DFT results

A Cl atom (bonded to W, and to Ti of the surface; Cl-W 2.56 Å, Cl-surface Ti 2.45 Å) of intact adsorbed WOCl4 on clean TiN(100) surface (coverage 0.86 per nm²) was studied in RPBE ΔSCF on r2SCAN+rVV10 geometries (remark: not checked against measurements), where its ΔBE(Cl 2p3/2) vs. Cl bonded to W in WOCl4(g) (adsorbate-free surface work function Φ added) equals -4.48 eV.
Within r2SCAN+rVV10, the band of the bend of OH bonded to two Al (mixed with the rock of CH3 bonded to Al; the 2nd highest in wavenumber of 3 such; 2 modes per cell) at the reacting site after the step O-SiMe3* + Al2Me6 → O-Al2Me5* + SiMe4 (earlier: SiMe3(NMe2) binds at O-H and loses NMe2 as HNMe2) on hydroxylated α-Al2O3(0001) slab bearing 15.3 bridging OH per square nanometer of surface (1.4 nm² cell) (remark: not checked against measurements; the product may have lower forms; less sure, as it couples to atoms that were held) is found to have a surface-normal component of the infrared intensity per cell of 7.6 km/mol.